AgGeBi (P3m1)
functional: hybrid DFT (HSE06)
remark: doubtful: the cell's symmetry or starting geometry may have kept it from a lower structure
density of states within about 0.2 eV of the Fermi level: 0.342 states/eV per atom
mean Fermi velocity: 9.461 10⁵ m/s

CdHg2ZnTeS3 (Amm2)
functional: DFT (r2SCAN)
lattice constant a: 4.230 Å
lattice constant b: 8.366 Å
lattice constant c: 11.92 Å
density: 6.322 g/cm³
mean distance to the nearest neighbour: 2.485 Å
shortest distance from S to its first shell of neighbours: 2.333 Å

Zn8SO7 (P3m1)
functional: PET-MAD-S 1.6 (machine-learned potential)
volume: 12.6 Å³ per atom

Mg4Cl3FAt4 (I-42m)
functional: DD-RSH-CAM
calculated smallest direct gap: 3.300 eV

Mg2ZnHg3Se3Te3 (Cm)
functional: HISS
calculated smallest direct gap: 1.182 eV

Pb2ZnSSe2 (Imm2)
functional: DFT (r2SCAN)
formation energy: -0.58 eV per atom

Ta2V3Re (R-3m)
functional: HSE12s
lowest optical phonon at the zone centre (negative if imaginary): 154.1 cm⁻¹

Ca2PdNiZn (Imm2)
functional: r2SCAN-L
volume: 20.3 Å³ per atom

LiAgGa2S4 (I-42m), +1.2% biaxial strain in the (001) plane
functional: DFT (LDA)
remark: without LO-TO splitting
highest zone-center phonon frequency: 449 cm⁻¹

In3Ga3S3Te2Se (P31m)
functional: r2SCAN+D3(BJ)
highest zone-centre vibration of the computed cell: 284.8 cm⁻¹
energy of mixing from InGaSSe and InGaSTe in the P3m1 structure: -1.085 meV/atom

La2AgAu3Si4 (C222)
functional: DFT (r2SCAN)
formation energy: -0.65 eV per atom

Au2HgPbTe4 (I-42m), on the lattice of Au2HgGeTe4
functional: DFT (r2SCAN)
density of states within about 0.2 eV of the Fermi level: 0.275 states/eV per atom

NaBeP (P4/nmm)
functional: r2SCAN-L
volume: 15.5 Å³ per atom

KAlSbH (R3m)
functional: DFT (r2SCAN)
volume: 26.2 Å³ per atom

Sr2ZnCd3Ga2Si2 (C2)
functional: DFT (r2SCAN)
lowest optical phonon at the zone centre (negative if imaginary): 69.76 cm⁻¹

NaTlAu2Te2 (P-3m1)
functional: PET-OMAD-S (machine-learned potential)
volume: 27.4 Å³ per atom

HfW2N2 (Immm)
functional: MS-B86bl
volume: 11.9 Å³ per atom

KNO2 (C2)
functional: DFT (LDA)
remark: doubtful
mean electron effective mass: 2.74 electron masses

Na2InBiIBr5 (P1)
functional: DFT (r2SCAN)
volume: 35.3 Å³ per atom

IrRhZnGa (F-43m)
functional: hybrid DFT (HSE06)
remark: without LO-TO splitting
highest zone-center phonon frequency: 223 cm⁻¹

MgCd4S5 (I-4m2)
functional: DFT-PBEsol
volume: 24.3 Å³ per atom

InAl3P2As2 (Amm2), +1.2% uniaxial strain along [100]
functional: PET-OMat-S (machine-learned potential)
energy relative to the unstrained cell: 1.033 meV/atom
uniaxial stress, positive in tension: 1.170 GPa

ScTaN2O (Fmm2)
functional: DFT-PBEsol
lowest optical phonon at the zone centre (negative if imaginary): 108.6 cm⁻¹
mean electronic relative permittivity: 8.222
long-wavelength refractive index (mean over directions): 2.868

Zr3N2 (R-3m), at 1.5 GPa
functional: vdW-DF-cx
remark: doubtful: the average over energy may be far from the value at the Fermi level itself, and can even change the other way
density of states within about 0.2 eV of the Fermi level: 0.517 states/eV per atom